DFT results

crystal, symmetry, case, method, remark, conduction-band effective mass [m_e]
As4N6O, Pnnm, -, DFT (PBEsol), -, 0.34
Hf₂Te₃SeCl₄, "Cm, no. 8", -, r²SCAN-L, -, 0.39
Rb₂NiBrCl₂I, "Amm2, no. 38", cell parameters taken from Rb₂PdBrCl₂I, DFT (PBEsol), doubtful, 0.99
trilead tetraoxide (Pb₃O₄), "Pbam, no. 55", [100] axis strained uniaxially by +0.5%, HSEsol+SOC, -, 0.45
CaAl2S4, I422, -0.8% uniaxial strain along [100], DFT (LDA), -, 0.47
tungsten(IV) selenide (WSe₂), "P6̄m2, no. 187", -, DFT (LDA), -, 0.50
C₁₀H₈I₂N₂Pt, "C2/c, no. 15", at a pressure of 2 GPa, r²SCAN+D3(BJ), doubtful, 2.51
C18H10S4, P-1, at 6 GPa, r²SCAN+rVV10, -, 0.59
LaSH, "P6̄m2, no. 187", -, DFT (r2SCAN), -, 0.41
AlB₂N₃, "C2/m, no. 12", at a pressure of 0.5 GPa, r²SCAN+rVV10, doubtful, 0.67
AuAlBrI₃, "P1, no. 1", -, rVV10, -, 0.30
Zn₂Sn₂P₃Sb, "C2, no. 5", -, DFT (r2SCAN), -, 0.07
Fr₃CsBrCl₃, "Amm2, no. 38", -, mBEEF, -, 0.40
Rb₂MgBr₂Cl₂, "I4/mmm, no. 139", cell parameters taken from Cs₂MgBr₂Cl₂, DFT (PBEsol), -, 0.37
ScGaN₂, "Cm, no. 8", -, DFT (PBEsol), doubtful, 0.27
Cs₂InH₅, "P4/mmm, no. 123", [110] axis strained uniaxially by +1%, DFT (r2SCAN), -, 0.42
C₁₀H₁₀O₂S₂, "C2/c, no. 15", "under biaxial strain of +1.5% in the (010) plane, other dimensions fixed", HSE06+D3, -, 2.56
NaMgSb, "P4/nmm, no. 129", +2% axial strain along [110] at fixed cross-section, DFT (PBEsol), -, 0.39
wurtzite-derived Mg₂PN₃, -, "under biaxial strain of +2.4% in the (100) plane, other dimensions fixed", hybrid DFT (HSE06), -, 0.38
Mg₃MnO₄, "Pmmm, no. 47", -, DFT (PBEsol), -, 0.34
C₁₀H₁₂N₄O₅Se, "P1, no. 1", -, PBEsol+D3, doubtful, 7.28
Cs4Rb4ZnHgBi4, C2/m, -, DFT (r2SCAN), -, 0.25
C₁₈H₁₀Cl₂O₂S₂, "P1̄, no. 2", [100] axis strained uniaxially by -2.4%, rVV10, doubtful, 6.43
Zr4Pt4SnGeSi2, Pm, +1.2% uniaxial strain along [001], DFT (PBEsol), doubtful, 1.06
C₁₀H₁₅N₃S₈, "P1, no. 1", -, rVV10, doubtful, 3.07
C5FeS5, C2/c, at 6 GPa, r²SCAN+rVV10, -, 3.84
W3MoO12, I4mm, at 9 GPa, hybrid DFT (HSE06), doubtful, 0.27
C2H5O3Re, P21/c, -, rVV10, doubtful, 5.18
CsB₃S₅, "P1, no. 1", -, hybrid DFT (HSE06), -, 1.11
GaNbO4, C2/m, -, OFR2, -, 1.83
AsOF, "Cc, no. 9", +1% biaxial strain parallel to (100), HSE06+D3, -, 0.85
alpha-stannous selenide, "Pnma, no. 62", -, LDA (VWN), -, 0.20